Computed values

compound  symmetry  system  functional  remark  result
bare (110) face of tungsten  -  methoxo(methyl)bis(methylcyclopentadienyl)hafnium adsorbed on a full inhibitor layer of ethanol (bound by EtOH → C2H5O* + ½ H2; 6.7 per nm²), lateral cell area 1.48 nm², under 10 Pa of gas  transition-state theory on rev-vdW-DF2//r2SCAN+rVV10  not checked against measurements; with estimated vibrations  log₁₀ of the equilibrium fractional surface coverage of the undissociated molecule at 250 °C, reactions excluded -9.6
CH2C(O)CHC(CH)O* + O* → CH2C(O)CHC(C)O* + OH* on Rh(211)  -  -  optB88-vdW//rev-vdW-DF2  not checked against measurements  reaction energy relative to isolated adsorbed species, without coadsorbate interactions -0.31 eV
(2×1)-reconstructed Si(100) carrying one Cl on every dimer atom  -  etch step (*Si)2(*SiCl)SiCl + HCl(g) → (*Si)2SiCl2 + *SiHCl (HCl breaking the Si-Si dimer bond), 1.18 nm² slab cell  ωB97M-V//r2SCAN+rVV10  not checked against measurements  E_ads of the reactant prior to reaction (more negative = stronger binding) -0.15 eV; ΔE from the separated reactants to the product -0.20 eV
SiO2 glass with six Si atoms per OH group (represented by Si36O75H6)  -  reaction Si-OH + HCl → Si-Cl + H2O of one molecule with one Si-OH bond, at one 1.62 Å bond picked as typical, with the attacked Si bonded to 4 O, and the leaving O to 1 H and 1 Si at an angle of 114° to the bond, in the product  r2SCAN+rVV10  the glass is a bond-switching model  Si(attacked)–Cl(molecule) distance 2.04 Å
corundum (Al2O3)  -  point defect Ni_i, energetically preferred configuration in each charge state  HSE06 hybrid DFT  not checked against measurements  relaxation volume of the defect with charge 0 12.0 Å³; formation energy sensitivity to equibiaxial tensile strain in the (001) plane for the defect with charge 0, ∂E_form/∂ε -243 meV/%; strain derivative of the defect formation energy for uniaxial stress along [100] (tensile strain positive), charge state 0, minimum over defect orientations -96 meV/%; strain sensitivity of the defect formation energy under [100] uniaxial tensile stress, signed maximum over orientations (q = 0) -72 meV/%
Ta  Im-3m  step edge parallel to [1-11] between (110) terraces, Ta atom coordinated by 12 atoms within 3.41 Å, non-reconstructed (6 5 -1) vicinal with single-height steps separating terraces of width 14.7 Å  DFT (PBEsol)  -  outward displacement from the bulk position normal to the vicinal surface 0.06 Å; average change from bulk in the lengths of bonds to neighboring atoms 0.0 %; occupied d-band center relative to the Fermi level -1.64 eV
the reaction SiClI* → SiCl* + I* on Si-terminated PtSi(011) (axes b < a < c)  -  -  rev-vdW-DF2  -  Si-I bond length in the transition state (breaking bond) 2.96 Å; imaginary frequency of the transition state (magnitude, rigid slab) 22 cm^-1; Bader charge on the adsorbate in the transition state (net) 0.08 e; zero-point vibrational energy correction to the forward reaction barrier -0.01 eV
Nb_Hf at the 180° domain wall on (010) in polar orthorhombic HfO2 (space group Pca2_1)  -  tetragonal mode preserved across the wall, polar layers in registry, charge state +1, defect at (0, 0, 0) in the nonpolar parent cell, one defect per 53 Å² of wall, wall motion with O remaining inside its cation tetrahedron  PBEsol on r2SCAN+rVV10 geometries  not checked against measurements  domain-wall propagation barrier in the absence of the defect, at equal wall area 0.234 eV
incoming Cl atom adsorbed on Ir(111) with 7.8 CO per nm² already on the surface  -  slab cell with a surface area of 1.03 nm²  rev-vdW-DF2  this method missed its lab check on clean surfaces; the layer rearranges into a higher form than its reference, and a lower one may exist  adsorption energy E_ads (negative = bound) -2.87 eV; coverage-induced change in adsorption energy from the clean surface (positive if weaker) 0.35 eV
fragmentation of gaseous CoF(OH) into CoF and OH⁻ upon electron capture  -  -  CCSD(T)//ωB97X-D3(BJ)  not checked against measurements; a ground state's spin is unsure  thermodynamic threshold (T = 0 K) 2.66 eV
LuRh3B2  P6/mmm  -  RPBE + Boltzmann transport  the same calculation in r2SCAN missed its lab check; the mean free path is too short for Boltzmann transport to be reliable  ρph along the a axis at 295 K 93.8 uOhm cm; ρph along the c axis at 295 K 16.5 uOhm cm; average electrical resistivity over crystal directions at 295 K, phonon scattering only 36.6 uOhm cm
bare (110) face of molybdenum  -  tetrakis(dimethylamido)molybdenum adsorbed, lateral cell area 1.12 nm², under 10 Pa of gas  transition-state theory on optB88-vdW//r2SCAN+rVV10  not checked against measurements; the adsorbed molecule has a nearly broken bond  log₁₀ of the equilibrium fractional surface coverage of the undissociated molecule at 250 °C, reactions excluded 0.0